{"formula": "W (110), bare", "case": "HfCl4 adsorbed on a full inhibitor layer of CF3C2H4SH (bound by CF3C2H4SH → C3H4SF3* + ½ H2; 6.1 per nm²), less one molecule per cell,, 1.48 nm² of surface per supercell", "xc": "rev-vdW-DF2//r2SCAN+rVV10", "remark": "not checked against measurements; the reference layer relaxed to a lower form", "E_ads of the molecule (negative = bound) [eV]": -0.30}
{"formula": "amorphous HfO2 with 6.7 OH per nm²", "case": "reaction InCp → In* + C5H5* (InCp = (cyclopentadienyl)indium), 1.19 nm² cell, gas at 10 Pa", "xc": "transition-state theory on rev-vdW-DF2//r2SCAN+rVV10", "remark": "this method missed its lab check on sticking probabilities; one patch of a glass that a learned potential made; with estimated vibrations", "log10 of the forward rate constant from the adsorbed state (s⁻¹) at 250 °C": 6.4}
{"formula": "Si0.5Ge0.5(100) whose mixed Si-Ge dimers bear OH on Si and H on Ge, on alternating sides of the row", "case": "reaction Ru(tmm)(CO)3 → Ru(tmm)(CO)2* + CO (Ru(tmm)(CO)3 = tricarbonyl(trimethylenemethane)ruthenium) at a full inhibitor layer of (dimethylamino)trimethylsilane (bound by SiMe3(NMe2) + H* → SiC3H9* + C2H7N; 3.3 per nm²), at a gas pressure of 10 Pa, in a 1.22 nm² simulation cell", "xc": "transition-state theory on r2SCAN+rVV10", "remark": "not checked against measurements; from a constrained structure, not a true saddle; one random arrangement of the alloy; with estimated vibrations", "log10 A (s⁻¹), reaction from the adsorbed state, 250 °C": 12.0, "log10 of the forward rate constant from the adsorbed state (s⁻¹) at 250 °C": -47.7}
{"formula": "Ru (0001), bare", "case": "bis(ethylcyclopentadienyl)ruthenium adsorbed on a full inhibitor layer of FC6H4NH2 (bound by FC6H4NH2 → C6H5NF* + ½ H2; 2.5 per nm²), 1.57 nm² of surface per supercell", "xc": "transition-state theory on optB88-vdW//r2SCAN+rVV10", "remark": "not checked against measurements; with estimated vibrations", "Arrhenius activation energy for molecular desorption (250 °C) [eV]": 0.89, "log10 of the rate coefficient for molecular desorption in s⁻¹ at 150 °C": 7.6, "log10 of the rate coefficient for molecular desorption in s⁻¹ at 250 °C": 9.6, "log10 of the rate coefficient for molecular desorption in s⁻¹ at 350 °C": 11.0}
{"formula": "non-crystalline SiO2 with 4.1 surface OH groups per square nanometer", "case": "dicarbonyl(cyclopentadienyl)(ethyl)ruthenium adsorbed on a full inhibitor layer of acetic acid (bound by AcOH + OH* → C2H3O2* + H2O; 3.4 per nm²), less one molecule per cell,, 1.45 nm² of surface per supercell", "xc": "rev-vdW-DF2//r2SCAN+rVV10", "remark": "not checked against measurements; one patch of a glass that a learned potential made; the slab has a lower form", "E_ads of the molecule (negative = bound) [eV]": -0.62}
{"formula": "Mo(110) surface covered by half a monolayer of oxygen on triply coordinated sites in a (2×1) pattern", "case": "reaction Ru(EtCp)2 → C14H17Ru* + H* (by C-H scission, on the surface's metal atoms; Ru(EtCp)2 = bis(ethylcyclopentadienyl)ruthenium) at a full inhibitor layer of aniline (bound by aniline → C6H6N* + ½ H2; 3.9 per nm²), less one molecule per cell,, 1.82 nm² of surface per supercell", "xc": "r2SCAN+rVV10", "reacting C-H distance at the transition state [Å]": 1.62, "reacting H-Mo distance at the transition state [Å]": 2.23, "reacting C-Mo distance at the transition state [Å]": 2.40}
{"formula": "Cu (110), bare", "case": "reaction MoCl5 → MoCl4* + Cl* at a full inhibitor layer of butanethiol (bound by BuSH → C4H9S* + ½ H2; 5.6 per nm²), less one molecule per cell,, 1.08 nm² of surface per supercell", "xc": "rev-vdW-DF2//r2SCAN+rVV10", "remark": "not checked against measurements; the inhibitors move aside, over an unknown barrier; the top may be a constrained point on the way into the layer", "ΔE_TS (vs. separated reactants) [eV]": -0.87, "change in transition-state energy due to the inhibitor (inhibited − uninhibited, most favorable site on each) [eV]": 2.76}
{"formula": "monoclinic ZrO2(-111), hydroxylated (4.5 bridging OH per nm²)", "case": "MoCl5 adsorbed on a full inhibitor layer of butanal (bound by butanal + H* → C4H9O*; 3.0 per nm²), less one molecule per cell,, 1.33 nm² of surface per supercell", "xc": "rev-vdW-DF2//r2SCAN+rVV10", "remark": "not checked against measurements", "E_ads of the molecule (negative = bound) [eV]": -1.32}
{"formula": "amorphous WO3 with 4.1 OH per nm² (a model of tungsten's native oxide), carrying the product of O-H* + Ru(acac)3 → O-Ru(acac)2* + Hacac", "case": "H2 adsorbed, 1.46 nm² of surface per supercell", "xc": "r2SCAN+rVV10", "remark": "one patch of a glass that a learned potential made; the precursor's own reaction is doubtful", "shortest distance from the molecule's H to the surface's O [Å]": 2.55, "q_Bader of the adsorbed molecule [e]": 0.00}
{"formula": "bare TiN(100)", "case": "reaction LaCp3 → C15H14La* + H* (by C-H scission, on the surface's metal atoms; LaCp3 = tris(cyclopentadienyl)lanthanum) at a full inhibitor layer of aniline (bound by aniline → C6H6N* + ½ H2; 4.5 per nm²), less one molecule per cell,, 1.78 nm² cell, gas at 10 Pa", "xc": "transition-state theory on optB88-vdW//r2SCAN+rVV10", "remark": "not checked against measurements; other bonds change too; with estimated vibrations", "log10(k_−1/s⁻¹) for the reverse step at 250 °C": 12.7}
{"formula": "NH2/NH-terminated amorphous Si3N4 (4.3 NH2/nm², 4.3 NH/nm²)", "case": "reaction C8H18O3P* + H* → C8H18 + HO3P* at a full inhibitor layer of octylphosphonic acid (bound by OctPO3H2 + NH2* → PC8H18O3* + NH3; 4.3 per nm²), 1.16 nm² of surface per supercell", "xc": "transition-state theory on rev-vdW-DF2//r2SCAN+rVV10", "remark": "r2SCAN+rVV10 missed its lab check on layers' densities and losses; its edge-sharing tetrahedra may be unusually reactive; one patch of a glass that a learned potential made; the slab has a lower form", "forward activation energy from the Arrhenius equation at 250 °C [eV]": 2.65, "log10 k_fwd (k_fwd in s⁻¹) at 250 °C": -11.9}
{"formula": "bare amorphous Al2O3", "case": "reaction [C6H6N]* + HfCl4 → Cl* + [C6H6N]HfCl3 at a full inhibitor layer of aniline (bound by aniline → C6H6N* + H*; 2.7 per nm²), less one molecule per cell,, 1.11 nm² cell", "xc": "optB88-vdW//r2SCAN+rVV10", "remark": "not checked against measurements; one patch of a glass that a learned potential made", "reaction energy from the separated reactants to the separated products [eV]": 0.43}
{"formula": "bare W-terminated (0001) WC", "case": "reaction Ru(tmm)(CO)3 → C7H5O3Ru* + H* (by C-H scission; Ru(tmm)(CO)3 = tricarbonyl(trimethylenemethane)ruthenium), at a gas pressure of 10 Pa, in a 0.88 nm² simulation cell", "xc": "transition-state theory on optB88-vdW//r2SCAN+rVV10", "remark": "r2SCAN+rVV10 missed its lab check on sticking probabilities; the adsorbed molecule has a nearly broken bond; with estimated vibrations", "log10 of the net turnover frequency in s⁻¹ at 150 °C, neglecting competing reactions": 4.2, "log10 of the net turnover frequency in s⁻¹ at 250 °C, neglecting competing reactions": 4.2, "log10 of the net turnover frequency in s⁻¹ at 350 °C, neglecting competing reactions": 4.1, "log10 of the net turnover frequency in s⁻¹ at 450 °C, neglecting competing reactions": 4.1}
{"formula": "Rh (111), bare", "case": "reaction Ru(EtCp)2 → C14H17Ru* + H* (by C-H scission; Ru(EtCp)2 = bis(ethylcyclopentadienyl)ruthenium) at a full inhibitor layer of (dimethylamino)trimethylsilane (bound by SiMe3(NMe2) → SiC5H14N* + ½ H2; 2.0 per nm²), less one molecule per cell,, at a gas pressure of 10 Pa, in a 0.99 nm² simulation cell", "xc": "transition-state theory on r2SCAN+rVV10", "remark": "not checked against measurements; assumes that the H is carried off; crowded by its periodic images; r2SCAN+rVV10's magnetism here may be an artefact; with estimated vibrations", "log10 of the net turnover frequency in s⁻¹ at 150 °C, neglecting competing reactions": 4.2, "log10 of the net turnover frequency in s⁻¹ at 250 °C, neglecting competing reactions": 4.0, "log10 of the net turnover frequency in s⁻¹ at 350 °C, neglecting competing reactions": 3.6}
{"formula": "disordered RuO2 on Ru(0001) with an OH density of 3.8 nm⁻² (ruthenium native-oxide model)", "case": "MoCl5 adsorbed on a full inhibitor layer of aniline (bound by aniline + OH* → C6H6N* + H2O; 3.8 per nm²), 1.57 nm² of surface per supercell", "xc": "transition-state theory on r2SCAN+rVV10", "remark": "not checked against measurements; one patch of a glass that a learned potential made; the adsorbed precursor is ionized, so this holds only at about one per cell; with estimated vibrations", "Arrhenius activation energy for molecular desorption (400 °C) [eV]": 0.98, "log10 of the attempt frequency for molecular desorption in s⁻¹ at 400 °C": 16.8, "log10 of the rate coefficient for molecular desorption in s⁻¹ at 250 °C": 7.4, "log10 of the rate coefficient for molecular desorption in s⁻¹ at 400 °C": 9.5, "log10 of the rate coefficient for molecular desorption in s⁻¹ at 550 °C": 10.8}